Computed values

r2SCAN meta-GGA run on Ti2Co3Ni2Al3 (space group P4mm, No. 99) finished: DOS within ~0.2 eV of EF = 0.465 states/eV per atom, DOS spin polarization near EF = 34.74 %, largest on-site spin moment = 1.397 Bohr magnetons
r2SCAN meta-GGA run on MnPt5Co6 (space group Cmmm, No. 65) (remark: doubtful: it includes the strain energy of another functional's geometry) finished: formation energy from the elements = -0.14 eV per atom
HSE06@PBE run on SrCd2As2 (space group P-3m1, No. 164), -0.8% [0001] uniaxial strain finished: theoretical band gap Eg = 0.81 eV
DFT (PBEsol) run on Ta2FeCu (space group P4/mmm, No. 123), in the Hf2FeCu lattice finished: net spin moment = 0.25 Bohr magnetons per atom
HSE12 run on Ge3Bi2Te6 (space group R3m), -0.75% uniaxial strain along [11-20] finished: DOS within ~0.4 eV of EF = 0.166 states/eV per atom
DFT (PBEsol) run on Ir2Pd2CoNi3Si4 (space group Amm2, No. 38) finished: average volume per atom = 12.2 A^3/atom
HSE06+BSE run on SnB2O3F2 (space group P31m, No. 157) finished: binding energy of the lowest Q = 0 exciton = 0.769 eV, lowest dipole-allowed exciton energy = 5.133 eV, refractive index n at 589 nm with electron-hole interaction = 1.939
DFT (PBEsol) run on Cu3Bi (space group I4/mmm, No. 139) finished: DOS within ~0.2 eV of EF = 0.333 states/eV per atom, average Fermi velocity = 8.894 10⁵ m/s
r2SCAN meta-GGA run on SrIr2O6 (space group P-31m, No. 162), +0.75% [0001] uniaxial strain finished: mean strain normal to the load axis = -0.132 %
HSE06 hybrid DFT run on Sb6WO12 (space group R-3, No. 148) finished: theoretical band gap Eg = 3.69 eV
r2SCAN meta-GGA run on GaAl4As4Sb (space group Imm2, No. 44), -0.75% (001) biaxial strain (remark: doubtful) finished: orientationally averaged effective hole mass (harmonic average) = 0.249 m₀
MACE-MPA-0 (machine-learned potential) run on Ir3NiSi2 (space group Ibam, No. 72) finished: Voigt–Reuss–Hill shear modulus = 80.04 GPa, Young's modulus (Voigt–Reuss–Hill average) = 212.1 GPa, maximum zone-centre phonon frequency ω_max of the modelled cell = 376.2 1/cm, ΔE vs. P-4m2 order = 13.91 meV atom⁻¹, Poisson's ratio (Voigt–Reuss–Hill average) = 0.325, vL (polycrystal) = 4.840 km s⁻¹